First-principles data

Formula	Symmetry	System	Method	Remark	Electron band mass [m_0]
Cd$_{3}$Mg$_{2}$Te$_{5}$ (cadmium magnesium telluride)	R3m, No. 160	ε$_{biax}$ = +0.8% in the (0001) plane	LDA	-	0.08
Sr$_{2}$MgH$_{6}$ (strontium magnesium hydride)	P$\bar{3}$m1, No. 164	+2% uniaxial strain parallel to [11$\bar{2}$0]	PBEsol	doubtful	0.40
C$_{9}$H$_{5}$N	P$\bar{1}$, No. 2	ε$_{biax}$ = -0.75% in the (001) plane	rVV10	doubtful	1.31
SeO2	Pmc21	-1% biaxial strain in the (010) plane	GAM	-	1.36